First-principles data

germanium (100) surface (2×1) whose dimers each carry one hydrogen atom and one OH group, with all the groups on the same side of the row, B atom (in BCl2; bonded to 2 Cl, and to O of the surface) of the adsorbed product of the step O-H* + BCl3 → O-BCl2* + HCl, adsorption density 0.78 nm⁻² by r²SCAN ΔSCF on r²SCAN+rVV10 geometries (remark: not checked against measurements; the product may have lower forms) -> B 1s binding-energy shift excluding final-state relaxation, relative to B coordinated to 3 Cl in gaseous BCl3 -1.07 eV
4H-SiC, B_C-v_Si, 4H polytype, charge -3, on the Si site with 4 C at 1.88 to 1.89 Å and the C site with 4 Si at 1.88 to 1.90 Å, atom: B with 3 Si at 1.93 to 1.95 Å, part of the defect by r²SCAN ΔSCF (remark: such values missed their lab check, which had only other elements) -> initial-state contribution to the B 1s core-level shift relative to substitutional B on the Si site in charge state -1 -2.15 eV
pristine (0001) facet of β-phase Si3N4, B atom (bonded to 3 Cl, and to N of the surface) of intact adsorbed BCl3, adsorption density 0.67 nm⁻² by r²SCAN ΔSCF on r²SCAN+rVV10 geometries (remark: not checked against measurements; the surface is metastable, as it has a lower form; at best metastable, as a reacted form is lower) -> B 1s binding-energy shift excluding final-state relaxation, relative to B coordinated to 3 Cl in gaseous BCl3 1.34 eV
bare Si(100) in the p(2×2) buckled-dimer reconstruction, B atom (in BF2; bonded to 2 F, and to Si of the surface) of reacted BF3 (split into BF2 (on Si) and F (on Si)), adsorption density 0.85 nm⁻² by r²SCAN ΔSCF on r²SCAN+rVV10 geometries (remark: not checked against measurements; other products may be lower) -> B 1s binding-energy shift excluding final-state relaxation, relative to B coordinated to 3 F in gaseous BF3 -1.37 eV